Q: What does DFT (PBEsol) give for ordered Zr2Si0.5Ge0.5 (P4/nbm, tetragonal) (superlattice, 1/1 stacking)?
A: The K_0 is 132 GPa.